Calculated properties

Crystal, Space group, Case, Functional, Mean distance to the closest neighbouring atom [Å], Height difference between the highest and lowest nuclei in the film [Å], Shortest interatomic distance d_min [Å]
Pd3In, Pm-3m, "(311) surface, 6.0 Å film", r²SCAN, 2.731, 4.706, 2.712